ordered Hf0.5Ti0.5B2 (P6/mmm), +3.6% uniaxial strain along [0001] by r2SCAN (remark: without LO-TO splitting) => maximum zone-center phonon frequency (no LO-TO splitting) 881 1/cm
Ga3PAsSb (Imm2), on the lattice of In3PAsSb by PBEsol (remark: without LO-TO splitting) => maximum zone-center phonon frequency (no LO-TO splitting) 256 1/cm
Al3GaSb2As2 (Pmm2) by PBEsol (remark: without LO-TO splitting) => maximum zone-center phonon frequency (no LO-TO splitting) 356 1/cm
RuAsSb (Pmn21) by PBEsol (remark: without LO-TO splitting) => maximum zone-center phonon frequency (no LO-TO splitting) 288 1/cm
HfNiSi (F-43m), at 16 GPa by PET-OMat-S+D3(BJ) (machine-learned potential) (remark: without LO-TO splitting) => maximum zone-center phonon frequency (no LO-TO splitting) 363 1/cm
rock salt YS (Fm-3m) by PET-MAD-S 1.6 (machine-learned potential) (remark: without LO-TO splitting) => maximum zone-center phonon frequency (no LO-TO splitting) 284 1/cm
BAlAsSb (R3m) by LDA (remark: without LO-TO splitting) => maximum zone-center phonon frequency (no LO-TO splitting) 612 1/cm
TaMo (Pm-3m), +0.5% biaxial strain in the (111) plane by PBE (remark: without LO-TO splitting) => maximum zone-center phonon frequency (no LO-TO splitting) 221 1/cm
Hf2Zr2S7Se (Cm) by PET-MAD-S 1.6 (machine-learned potential) (remark: without LO-TO splitting) => maximum zone-center phonon frequency (no LO-TO splitting) 322 1/cm
ordered In0.5Ga0.5N (P3m1) by r2SCAN (remark: without LO-TO splitting) => maximum zone-center phonon frequency (no LO-TO splitting) 661 1/cm
LuCu2Tl (Fm-3m) by vdW-DF-cx (remark: without LO-TO splitting) => maximum zone-center phonon frequency (no LO-TO splitting) 172 1/cm
ordered WSe0.5Te1.5, sheet, +3% uniaxial strain in its plane, at right angles to a shortest lattice vector by r2SCAN (remark: without LO-TO splitting) => maximum zone-center phonon frequency (no LO-TO splitting) 263 1/cm